{"formula": "tetragonal CuNiMnO4", "sg": "P4122", "xc": "r²SCAN+U", "strongest infrared line [cm⁻¹]": 516, "strength of the strongest infrared line [km/mol per formula unit]": 1226, "strength per volume of all the infrared lines [km/mol per Å³]": 77.58, "share of the strongest infrared line in the strength of all [%]": 22, "highest vibration at Γ, without the longitudinal shift [cm⁻¹]": 681}
{"formula": "monoclinic Mn7F16", "sg": "C2/m", "xc": "r²SCAN+U", "remark": "with a line 99% as strong at 369 cm⁻¹", "strongest infrared line [cm⁻¹]": 413}
{"formula": "orthorhombic LaInO3", "xc": "r2SCAN", "remark": "with a line 94% as strong at 252 cm⁻¹", "strongest infrared line [cm⁻¹]": 341}
{"formula": "cubic ZrTa2O7", "sg": "Pa-3", "xc": "r2SCAN", "strongest infrared line [cm⁻¹]": 731, "strength of the strongest infrared line [km/mol per formula unit]": 9003, "strength per volume of all the infrared lines [km/mol per Å³]": 73.06, "share of the strongest infrared line in the strength of all [%]": 62, "highest vibration at Γ, without the longitudinal shift [cm⁻¹]": 1009}
{"formula": "rhombohedral Ag4CuBr5", "sg": "R3m", "xc": "r2SCAN", "remark": "with a line 95% as strong at 131 cm⁻¹", "strongest infrared line [cm⁻¹]": 94}
{"formula": "tetragonal CuGaGeS4", "sg": "I-4", "xc": "r2SCAN", "strongest infrared line [cm⁻¹]": 342, "strength of the strongest infrared line [km/mol per formula unit]": 724, "strength per volume of all the infrared lines [km/mol per Å³]": 12.92, "share of the strongest infrared line in the strength of all [%]": 40, "highest vibration at Γ, without the longitudinal shift [cm⁻¹]": 383}
{"formula": "monoclinic InGa2Te3", "sg": "C2/m", "xc": "r2SCAN", "strongest infrared line [cm⁻¹]": 165, "strength of the strongest infrared line [km/mol per formula unit]": 175, "strength per volume of all the infrared lines [km/mol per Å³]": 3.12, "share of the strongest infrared line in the strength of all [%]": 27, "highest vibration at Γ, without the longitudinal shift [cm⁻¹]": 265}
{"formula": "Suzuki-type Li6MgBr8", "sg": "Fm-3m", "xc": "r2SCAN", "strongest infrared line [cm⁻¹]": 158, "strength of the strongest infrared line [km/mol per formula unit]": 3786, "strength per volume of all the infrared lines [km/mol per Å³]": 14.27, "share of the strongest infrared line in the strength of all [%]": 80, "highest vibration at Γ, without the longitudinal shift [cm⁻¹]": 356}
{"formula": "tetragonal CuZn2AlSe4", "sg": "I-42m", "xc": "r2SCAN", "strongest infrared line [cm⁻¹]": 350, "strength of the strongest infrared line [km/mol per formula unit]": 628, "strength per volume of all the infrared lines [km/mol per Å³]": 9.29, "share of the strongest infrared line in the strength of all [%]": 38, "highest vibration at Γ, without the longitudinal shift [cm⁻¹]": 350}
{"formula": "monoclinic HfZrSeS5", "sg": "Pm", "xc": "r2SCAN", "strongest infrared line [cm⁻¹]": 236, "strength of the strongest infrared line [km/mol per formula unit]": 684, "strength per volume of all the infrared lines [km/mol per Å³]": 10.36, "share of the strongest infrared line in the strength of all [%]": 37, "highest vibration at Γ, without the longitudinal shift [cm⁻¹]": 534}
{"formula": "Ba2GdCu3O6", "sg": "P4/mmm", "xc": "r²SCAN+U", "remark": "with a line 98% as strong at 572 cm⁻¹", "strongest infrared line [cm⁻¹]": 334}